DFT results

Calculations on a 3 µm wurtzite AlN layer with a doping concentration of 1×10¹⁶ cm⁻³ with PBE electron-phonon scattering with PBE bands corrected to HSE06, in an energy-diffusion equation yield an electron drift velocity at breakdown of 0.745 10⁷ cm/s.
With PBE electron-phonon scattering with PBE bands corrected to HSE06, in an energy-diffusion equation, we obtain for a 4-micrometre-thick layer of 4H Al3GaN4 containing 2 × 10¹⁵ dopant atoms per cubic centimetre an electron drift velocity at breakdown of 0.666 10⁷ cm/s.
Calculations on AlGaAsP with a thickness of 1.42 µm and a doping concentration of 1 × 10¹⁵ cm⁻³ with PBE phonon scattering with HSE06-matched bands in an energy-diffusion equation yield an electron drift velocity at breakdown of 0.619 10⁷ cm/s.
With PBE electron-phonon scattering with PBE bands corrected to HSE06, in an energy-diffusion equation, we obtain for a 20-micron zincblende GaInN2 film with a doping level of 2 x 10^15 cm^-3 an electron drift velocity at breakdown of 1.26 10⁷ cm/s.
Calculations on Al3InP4 with a thickness of 1.1 µm and a doping concentration of 1 × 10¹⁵ cm⁻³ with PBE phonon scattering with HSE06-matched bands in an energy-diffusion equation yield an electron drift velocity at breakdown of 0.661 10⁷ cm/s.
With PBE electron-phonon scattering with PBE bands corrected to HSE06, in an energy-diffusion equation, we obtain for a 40-micrometre-thick layer of 4H SiC containing 2 × 10¹⁵ dopant atoms per cubic centimetre an electron drift velocity at breakdown of 0.899 10⁷ cm/s.
With PBE phonon scattering with HSE06-matched bands in an energy-diffusion equation, we obtain for Ga4AsP3 with a thickness of 0.5 µm and a doping concentration of 1 × 10¹⁵ cm⁻³ an electron drift velocity at breakdown of 0.634 10⁷ cm/s.
Calculations on Ga2AsP with a thickness of 1.4 µm and a doping concentration of 1 × 10¹⁵ cm⁻³ with PBE phonon scattering with HSE06-matched bands in an energy-diffusion equation yield an electron drift velocity at breakdown of 0.607 10⁷ cm/s.